{"formula": "Al2In2STe5", "sg": "Cm, monoclinic", "xc": "rVV10", "remark": "doubtful: the cell and its end members may not have kept one structure", "ΔE_mix vs. C2/m InAlS3 and C2/m InAlTe3 [meV per atom]": 21.63}